DFT results

tetragonal SnTa$_2$ in I4/mmm, tetragonal, (110) surface, 10.0 Å slab by r2SCAN → WF 4.46 eV
rhombohedral Au$_4$Ca$_3$ in R$\bar{3}$, rhombohedral, substitutional zinc impurity at the gold site (ZnAu) (site 1 of 3), substituted fraction x = 1/16 by HSE06 → substitution energy 0.98 eV
hexagonal Rh$_6$YSi$_4$ in P$\bar{6}$m2, hexagonal by r2SCAN → DOS within ~0.4 eV of E$_F$ 0.352 states/eV per atom
Ag3Zn4Al4 in P-1, (100) surface, 9.4 Å film by r2SCAN+SOC → DOS within ~0.2 eV of E$_F$ 0.318 states/eV per atom
Au3Ag2Zn2 in C2/m by MACE-MPA-0 (machine-learned potential) → V/N 17.1 Å³ per atom
triclinic Al$_9$CoMo$_2$ in P1, triclinic, neutral aluminum vacancy (VAl) (site 1 of 5), 36-atom host supercell, chemical potentials taken from the elemental phases by r2SCAN+rVV10 → ΔE$_f$ 1.59 eV
tetragonal InRu$_4$Hf$_5$ in P4/mmm, tetragonal, (110) surface, 4.5 Å slab by PBEsol → E$_{surf}$ 2.02 J/m²
MgSiO$_3$ perovskite, substitutional iron impurity at the magnesium site (FeMg), substituted fraction x = 1/8 by r2SCAN → computed energy of the lowest unoccupied state relative to the highest occupied state 1.197 eV
monoclinic AgScSrTe$_3$ in P2$_1$/m, monoclinic, (010) surface, 8.5 Å slab by AM05 → conduction band minimum below the vacuum level 3.44 eV
tetragonal Al$_2$Y$_3$ in P4/mbm, tetragonal, neutral antisite aluminum on the yttrium sublattice (AlY) (6-fold site), 30-atom supercell by r2SCAN → mean outward displacement of first-shell atoms from the defect site -0.010 Å, largest displacement magnitude among host-lattice atoms 0.165 Å
MnWO4 in P-1, Cu substituting for Mn, 1 in 6 by HSE06 → substitution energy 3.65 eV
cubic Ag$_5$Sr in F$\bar{4}$3m, cubic, neutral oxygen in an interstitial position (O$_\text{i}$), 24-atom supercell by N12 → DOS within ~0.4 eV of E$_F$ 0.348 states/eV per atom
orthorhombic ordered Ge$_{0.75}$Si$_{0.25}$ in Pmma, orthorhombic, substitutional antimony impurity at the germanium site (SbGe) (site 1 of 3), substituted fraction x = 1/24 by r2SCAN (remark: doubtful) → substitution energy 1.05 eV
tetragonal HgCu$_2$SiS$_4$ in I$\bar{4}$2m, tetragonal by r2SCAN → bulk elastic modulus 81 GPa
FeNi9Zn2 in P4/mmm, neutral Fe-on-Zn antisite, 48-atom cell, from the pure elements by PBEsol → ΔE$_f$ 0.02 eV
monoclinic ordered In$_{0.125}$Ga$_{0.625}$Al$_{0.25}$N in Cm, monoclinic, substitutional carbon impurity at the nitrogen site (CN) (site 1 of 8), substituted fraction x = 1/16 by r2SCAN+D3(BJ)-ATM → computed widest gap in the density of states around E$_F$ 2.119 eV, computed energy of the lowest unoccupied state relative to the highest occupied state 0.000 eV
trigonal Rh$_2$SrO$_6$ in P$\bar{3}$1m, trigonal by MACE-MPA-0 (machine-learned potential) → C$_{44}$ 22.96 GPa, Poisson's ratio ν$_H$ in the Hill approximation 0.330, longitudinal wave speed c$_L$ in a polycrystal 4.961 km/s, shear sound speed (polycrystalline) 2.498 km/s, Θ$_D$ (elastic) 343.0 K
SrAg2Te2 in C2/c, (001) surface, 6.8 Å film by HSE06 → conduction band minimum below the vacuum level 3.34 eV
Ti4In3 in P63/m, (0001) surface, 11.8 Å film by r2SCAN → average nearest-neighbor distance ⟨d$_{NN}$⟩ 2.842 Å, height difference between the highest and lowest nuclei in the film 9.923 Å, minimum nearest-neighbour distance 2.788 Å
trigonal Hf$_3$S$_3$Se$_2$Te in P3m1, trigonal, neutral hafnium vacancy (VHf) (next to 3 S), 36-atom supercell by mBEEF → DOS within ~0.4 eV of E$_F$ 0.109 states/eV per atom
monoclinic CuCoPd$_2$O$_4$ in P2/m, monoclinic by r2SCAN → mass per unit volume 7.782 g/cc, average nearest-neighbor distance ⟨d$_{NN}$⟩ 1.926 Å, average nearest-neighbor distance around Co (CN = 6) 1.899 Å, average nearest-neighbor distance around Cu (CN = 6) 1.973 Å
hexagonal InPdGd in P$\bar{6}$2m, hexagonal, (10$\bar{1}$0) surface, 6.6 Å slab by BEEF-vdW → DOS within ~0.2 eV of E$_F$ 1.825 states/eV per atom, spin polarisation near the Fermi level -43.99 %, maximum atom-resolved spin moment 6.792 μ_B
Co4PdNi3 in C2/m, neutral Pd vacancy, 32-atom cell by r2SCAN → mean outward displacement of first-shell atoms from the defect site -0.061 Å, largest displacement magnitude among host-lattice atoms 0.128 Å
Cs2CuAuCl6 in I4/mmm by HSE06 → V/N 30.8 Å³ per atom